Simulation summary

SnCdGeO2Br2 (Cm) / r2SCAN+rVV10 (remark: doubtful: the cell and its end members may not have kept one structure) / energy of mixing ΔE_mix (reference states: CdSn2O2Br2 and CdGe2O2Br2, both in space group C2/m): 2.570 meV atom⁻¹